LAK ΔSCF on r²SCAN geometries predicts that an O atom (neighbours In at 2.13 Å (which has 6 O), In at 2.15 Å (6 O), In at 2.16 Å (6 O), Zn at 2.28 Å (3 O); 3.62 Å from the defect) at an O vacancy (charge 0; the missing O was bonded to 1 In and 3 Zn; nearest metals Zn at 1.7 Å, Zn at 1.9 Å, In at 2.2 Å, Zn at 2.4 Å and Zn at 3.1 Å) in amorphous InZnO_x (In/Zn = 1/3) (remark: not checked against measurements; a learned potential made the glass; it may ionize in a larger cell) has a core-level O 1s binding-energy shift (relative to its element's mean in the defect-free film) of -0.37 eV.
r²SCAN ΔSCF on HSE06 geometries gives an O atom (bonded to 1 Si at 1.59 Å and 1 Al at 1.71 Å with an angle of 114°; 2.2 Å into the amorphous SiO2 from the SiO2/Al2O3 interface nearest the channel's lower face) in a stack of film of Al₂O₃ on SiO₂-covered Si(001) (remark: atoms' shifts narrowly missed their lab check; one small model of the interface) a core-level O 1s binding-energy shift (relative to the mean line inside the amorphous SiO2 on the channel's upper face) of -1.31 eV.
r²SCAN ΔSCF on r²SCAN+rVV10 geometries gives an O atom (in C5H11O2; bonded to C, and to Si of the surface) of reacted tBuCOOH (turned into C5H11O2 (with H from the slab, on Si)) on Si0.5Ge0.5(100)-(2×1), with one H on each dimer atom (coverage 0.82 per nm²) (remark: not checked against measurements; one random arrangement of the alloy; other products may be lower) a core-level O 1s binding-energy shift (relative to O bonded to C in gaseous tBuCOOH) of -1.58 eV, an initial-state part of the O 1s shift (relative to O bonded to C in gaseous tBuCOOH) of 0.73 eV and a final-state (screening) part of the O 1s shift (relative to O bonded to C in gaseous tBuCOOH) of -2.31 eV.
r²SCAN ΔSCF predicts that vanadium replacing Ga in monoclinic Ga₂O₃ (charge +2, on the Ga site with 4 O at 1.84 to 1.87 Å, atom: O with 1 V at 1.73 Å and 1 Ga at 2.11 Å, 1.7 Å from the defect) (remark: such values missed their lab check) has a core-level O 1s binding-energy shift (relative to the same site in the perfect crystal) of 1.04 eV, a core-level O 1s binding-energy shift (relative to the mean over O's sites in the perfect crystal) of 1.15 eV, an initial-state part of the O 1s shift (relative to the same site in the perfect crystal) of 1.50 eV and a final-state (screening) part of the O 1s shift (relative to the same site in the perfect crystal) of -0.46 eV.
HSE06 ΔSCF on r²SCAN geometries predicts that an O atom (neighbours Ga at 1.85 Å (which has 4 O), Ga at 2.02 Å (5 O), In at 2.04 Å (4 O); 2.77 Å from the defect) at interstitial H (charge -1; as H on metal; nearest metals In at 1.8 Å, In at 2.2 Å, Ga at 2.6 Å, In at 2.8 Å and In at 3.4 Å) in amorphous InGaZnO_x (In/Ga/Zn molar ratio 3/1/1) (remark: not checked against measurements; a learned potential made the glass; usually not the lowest form at this charge; includes a lasting rearrangement of the glass; without the cell's charged background, about 0.2 eV higher per unit of positive charge) has a core-level O 1s binding-energy shift (relative to its element's mean in the defect-free film) of -0.15 eV.
r²SCAN ΔSCF predicts that an O atom (of a hydroxyl; neighbours In at 2.14 Å (which has 5 O), In at 2.16 Å (5 O), Zn at 2.26 Å (5 O); H at 0.984 Å; 0.98 Å from the defect) at interstitial H (charge +1; as a hydroxyl; nearest metals In at 2.6 Å, Zn at 2.6 Å, Ga at 2.7 Å, In at 2.8 Å and Zn at 2.8 Å) in amorphous InGaZnO4 of low density (5.24 g/cm³) (remark: a learned potential made the glass; without the cell's charged background, about 0.2 eV higher per unit of positive charge) has a core-level O 1s binding-energy shift (relative to its element's mean in the defect-free film) of 1.69 eV.
RPBE ΔSCF on r²SCAN+rVV10 geometries predicts that an O atom (in CO; bonded to C, and to Ti of the surface) of reacted CoCp(CO)2 (split into C5H5Co (on Si and Ti), CO (on Ti) and CO (on Si and Ti)) on pristine (001) facet of C54-type TiSi₂ (at a coverage of 0.64/nm²) (remark: not checked against measurements; the thin slab distorts; the surface is metastable, as it has a lower form; other products may be lower) has a core-level O 1s binding-energy shift (relative to O bonded to C in gaseous CoCp(CO)2, after adding the adsorbate-free surface's work function) of -4.61 eV.
PBEsol ΔSCF on r²SCAN geometries gives As on Si's site next to Zr on Si's site in alpha-quartz SiO2 (P3221) (charge +1, atom: O with 1 As at 1.66 Å and 1 Zr at 2.02 Å, 1.7 Å from the defect) (remark: such values missed their lab check) a core-level O 1s binding-energy shift (relative to the perfect crystal) of 1.17 eV.
LAK ΔSCF on r²SCAN geometries predicts that an O atom (neighbours Ga at 1.95 Å (which has 5 O), Zn at 2.09 Å (5 O), In at 2.11 Å (5 O), In at 2.15 Å (6 O)) in amorphous InGaZnO_x (In/Ga/Zn molar ratio 2/2/1) (melt-quench model no. 6, without defects) (remark: not checked against measurements; a learned potential made the glass) has a core-level O 1s binding-energy shift (relative to its element's mean in the defect-free film) of -0.13 eV.
HSE06 ΔSCF on r²SCAN geometries gives C on Al's site in α-Al2O3 (R-3c) (charge +1, atom: O with 3 Al at 1.76 to 1.87 Å, 2.8 Å from the defect) (remark: such values missed their lab check) a core-level O 1s binding-energy shift (relative to the perfect crystal) of -0.73 eV.
HSE06 ΔSCF on r²SCAN geometries predicts that an O atom (of a hydroxyl; neighbours Ga at 2.04 Å (which has 5 O), Ga at 2.07 Å (5 O), Zn at 2.13 Å (5 O); H at 0.974 Å; 0.97 Å from the defect) at interstitial H (charge +1; as a hydroxyl; nearest metals Ga at 2.3 Å, Zn at 2.4 Å, Ga at 2.5 Å, Ga at 2.9 Å and In at 3.3 Å) in amorphous InGaZnO_x (In/Ga/Zn molar ratio 2/1/2) (remark: a learned potential made the glass; includes a lasting rearrangement of the glass; without the cell's charged background, about 0.2 eV higher per unit of positive charge) has a core-level O 1s binding-energy shift (relative to its element's mean in the defect-free film) of 1.97 eV.
PBEsol ΔSCF on r²SCAN geometries gives O replacing N neighboring O replacing N in beta-Si₃N₄ (P6₃/m) (charge 0, on the N site with 3 Si at 1.73 to 1.74 Å, atom: O with 2 Si at 1.61 to 1.62 Å, part of the defect) (remark: such values missed their lab check) a core-level O 1s binding-energy shift (relative to O on N's site at charge +1) of -2.45 eV.
r²SCAN ΔSCF predicts that Sn replacing Hf neighboring a N interstitial in monoclinic HfO₂ (P2₁/c) (charge -1, on the O site with 3 Hf at 2.04 to 2.14 Å, atom: O with 2 Hf at 2.01 to 2.06 Å and 1 Sn at 2.19 Å, 2.2 Å from the defect) (remark: such values missed their lab check) has a core-level O 1s binding-energy shift (relative to the same site in the perfect crystal) of -0.39 eV, a core-level O 1s binding-energy shift (relative to the mean over O's sites in the perfect crystal) of -0.63 eV, an initial-state part of the O 1s shift (relative to the same site in the perfect crystal) of -0.30 eV and a final-state (screening) part of the O 1s shift (relative to the same site in the perfect crystal) of -0.09 eV.
r²SCAN ΔSCF gives a hydroxyl's O at interstitial H (charge -1; with two electrons trapped on metals) in amorphous InGaZnO_x (In/Ga/Zn molar ratio 2/1/1) (remark: a learned potential made the glass; without the cell's charged background, about 0.2 eV higher per unit of positive charge; most sites may ionize in a larger cell; some sites aren't minima in HSE06; most sites include a lasting rearrangement of the glass; most sites are probably less stable than at charge +1) a core-level O 1s binding-energy shift (relative to its element's mean in the defect-free film, mean over the 3 sites where it's bonded to 1 In, 1 Ga and 1 Zn) of 2.01 eV and a core-level O 1s binding-energy shift (relative to its element's mean in the defect-free film, mean over the 3 sites where it's bonded to 1 In and 2 Zn) of 0.86 eV.
HSE06 ΔSCF predicts that an O atom (bonded to 3 Hf at 2.02 to 2.66 Å; 5.3 Å into the amorphous HfO2 from the SiO2/HfO2 interface nearest the channel's upper face) in a stack of La-doped HfO2/SiO2 on Si(001) (remark: atoms' shifts narrowly missed their lab check; one small model of the interface; includes this model's interface dipole) has a core-level O 1s binding-energy shift (relative to the mean line inside the amorphous SiO2 on the channel's upper face) of -2.52 eV.
HSE06 ΔSCF gives an O atom (bonded to 2 Si at 1.57 to 1.58 Å with an angle of 156°; 3.8 Å from the defect's centre; 2.8 Å into the amorphous SiO2 from the interface at the Si face (0001) of 4H-SiC) at a Si dangling bond (backed by three C) with added F (charge 0; 0.1 Å into the amorphous SiO2 from the interface at the Si face (0001) of 4H-SiC) in a stack of atomistic model 3 of SiO₂ on the basal planes of 4H-SiC (remark: atoms' shifts narrowly missed their lab check; one small model of the interface) a core-level O 1s binding-energy shift (relative to the same atom without the defect) of -0.05 eV.